ZrTiTc in #156 by GGA-PBEsol => formation energy per atom -0.23 eV atom⁻¹
Pd6In2B in #225 by r²SCAN => formation energy per atom -0.53 eV atom⁻¹
Tm13Te20 in #10 by r²SCAN => formation energy per atom -1.59 eV atom⁻¹
hafnium in #189 by r²SCAN => formation energy per atom 0.09 eV atom⁻¹
WCo3Ge4 in #146 by r²SCAN => formation energy per atom 0.10 eV atom⁻¹
Li2Ca2Pd2H in #115 by r²SCAN => formation energy per atom -0.41 eV atom⁻¹
RbHf3N4 in #187 by r²SCAN => formation energy per atom -1.59 eV atom⁻¹
Ba32Y15AgO46(O2)F16 in Cm by r²SCAN => formation energy per atom -3.38 eV atom⁻¹
Nb3Fe3Al2 in #194 by r²SCAN => formation energy per atom -0.21 eV atom⁻¹
CuTh2Nb3O12 in #15 by r²SCAN => formation energy per atom -3.08 eV atom⁻¹
YC7 in C2/m by r2SCAN+D4 => formation energy per atom -0.10 eV atom⁻¹
GdFeSc30Te16S32 in #25 by r2SCAN+rVV10 => formation energy per atom -1.88 eV atom⁻¹